At the HSE06 on r²SCAN geometries level, an O atom (bonded to 1 In, 1 Ga and 1 Zn; 3.23 Å from the defect) at an O vacancy holding one H (charge -1; as H on metal; the missing O was bonded to 2 In and 2 Zn; nearest metals In at 2.0 Å, Zn at 2.0 Å, In at 2.5 Å, Zn at 2.8 Å and Ga at 3.6 Å) in InGaZnO4 in the amorphous phase (remark: such values missed their lab check; a learned potential made the glass; it may ionize in a larger cell; metals trap two of the electrons, and in HSE06 such forms are almost never as stable as charge +1) shows a ¹⁷O quadrupole coupling constant (C_Q) of 5.35 MHz.